Computed values

We ran SevenNet-0 (machine-learned potential) on CsMgBiBr6 (P312) and found that its frequency of the lowest Γ-point optical mode (negative values denote imaginary frequencies) is 28.18 cm^-1.

We ran LAK on In2Al2PSb3 (R3m) (-3% biaxial strain in the (0001) plane, other dimensions held) and found that its density of states within about 0.2 eV of the Fermi energy is 0.025 states/eV per atom.

When Fe3Cu3Sb2As (P-6) is calculated with PBEsol+DMFT (remark: not the ground state), the max. long-lived d moment (PM state) is 2.538 μB and the maximum instantaneous local moment of a d shell is 2.721 μB.

When MgO2 (Pnnm) is calculated with DFT (r2SCAN), the average volume per atom is 9.6 Å3/atom.

We ran HISS on CoFI (P21/m) and found that its magnetic moment is 1.00 μB/atom.

We ran DFT (PBEsol) on geikielite (MgTiO3) (+2% biaxial strain in the (11-20) plane) and found that its E_strained − E_unstrained is 7.436 meV atom⁻¹ and its average in-plane stress (tensile positive) is 5.677 GPa.

We ran HSEsol on Mg6SeS5 (P-62m) and found that its calculated smallest direct gap is 4.142 eV.

We ran optB86b-vdW on Ni4InGe3 (Im-3m) and found that its density of states within about 0.2 eV of the Fermi energy is 0.513 states/eV per atom.

We ran rev-vdW-DF2 on Ba2Sr2InGa3Al4 (I4mm) (+1.5% shear strain between [110] and [001]) and found that its calculated band gap is 0.00 eV.

We ran DFT (r2SCAN) on In2Al3N5 (R-3m) (at 7.5 GPa) and found that its cell parameter a is 3.000 Å, its unit-cell parameter c is 37.31 Å, its theoretical density is 6.520 g/cc, its average distance from each atom to its closest neighbor is 2.092 Å, its smallest first-neighbour distance of nitrogen is 2.048 Å and its longest N bond length in the first coordination shell is 2.255 Å.

When CdCuOS (P4/nmm) (-1.5% biaxial strain in the (100) plane) is calculated with PBEsol+DMFT, the calculated band gap is 0.47 eV.

When Ti2TaZn (P4/mmm) is calculated with DFT (PBEsol) (remark: doubtful: the cell is unstable against strain in DFT), the elastic stiffness constant C11 is 137.5 GPa, the elastic stiffness constant C12 is 166.4 GPa, the elastic stiffness constant C13 is 108.3 GPa, the elastic stiffness constant C33 is 152.9 GPa and the elastic stiffness constant C44 is 69.58 GPa.

We ran hybrid DFT (HSE06) on Y3Au2Zn (P4/mmm) and found that its calculated band gap is 0.00 eV.

When TaCo2Ni (P4/mmm) is calculated with hybrid DFT (HSE06), the calculated band gap is 0.00 eV.

When Cs3Li2Br5 (Imm2) is calculated with DFT (PBEsol) (remark: without LO-TO splitting), the highest-frequency Γ mode without LO–TO splitting is 357 cm^-1.

We ran DFT (r2SCAN) on K6Hg3O (C2/m) and found that its average volume per atom is 37.1 Å3/atom.

We ran hybrid DFT (HSE06) on MnFeAl2 (Fm-3m) and found that its frequency of the lowest Γ-point optical mode (negative values denote imaginary frequencies) is 147.4 cm^-1.

In the lab, unstrained SrRuO3 (Pnma) shows a saturation moment per atom of 0.32 μB. We ran DFT-LDA on tetragonal SrRuO3 (I4/mcm) (+2% uniaxial strain along [001]) and found that its magnetic moment is 0.25 μB/atom.

When TiNbAl (P63/mmc) (+3.6% shear strain between [11-20] and [1-100]) is calculated with DFT (PBEsol), the frequency of the lowest Γ-point optical mode (negative values denote imaginary frequencies) is 115.4 cm^-1.

We ran DFT (PBEsol) on CsRbCaCl4 (I4mm) and found that its bulk modulus B_0 is 20 GPa.

When Zn6Se5S (P31m) is calculated with DFT (r2SCAN), the κ_l,avg (300 K) is 13.19 W/m-K, the phonon thermal conductivity perpendicular to the c-axis at room temperature is 12.92 W/m-K, the phonon thermal conductivity along the c-axis at room temperature is 13.73 W/m-K and the direction-averaged lattice contribution to the thermal conductivity at room temperature with every element isotopically pure is 13.74 W/m-K.

We ran DFT (PBEsol) on LiTiNO (Pmmn) and found that its average volume per atom is 9.0 Å3/atom.

When MgNi2Al (P4/mmm) (on the lattice of MgPt2Al) is calculated with HISS, the density of states within about 0.2 eV of the Fermi energy is 0.399 states/eV per atom and the mean Fermi velocity ⟨v_F⟩ is 6.007 10⁵ m/s.

When CaNi4O8 (R-3m) (-1.5% uniaxial strain along [0001]) is calculated with PET-OMat-S (machine-learned potential), the average volume per atom is 12.0 Å3/atom.

We ran HSE12+SOC on YRhC2 (C2) and found that its calculated band gap is 0.00 eV.

When WOF3 (Cmcm) (+2.4% biaxial strain in the (100) plane, other dimensions held) is calculated with rVV10, the frequency of the lowest Γ-point optical mode (negative values denote imaginary frequencies) is 93.31 cm^-1.

When Cd4ZnS3Te2 (R3m) is calculated with SevenNet-0+D3(BJ) (machine-learned potential), the average volume per atom is 27.4 Å3/atom.

When Li4NiZn3 (P4/mmm) is calculated with DFT (PBEsol), the average volume per atom is 13.1 Å3/atom.

When ZnPd2Cu (Fm-3m) (on the lattice of MgPd2Cu) is calculated with hybrid DFT (HSE06) (remark: without LO-TO splitting), the highest-frequency Γ mode without LO–TO splitting is 184 cm^-1.

When ScAlN2 (Pmmn) is calculated with DFT-LDA, the calculated smallest direct gap is 0.769 eV.

When TaNi6Sn (P4/mmm) is calculated with DFT-LDA, the calculated band gap is 0.00 eV.

When MgIr2Sn2 (P-3m1) (-1.5% biaxial strain in the (11-20) plane) is calculated with hybrid DFT (HSE06), the average volume per atom is 18.3 Å3/atom.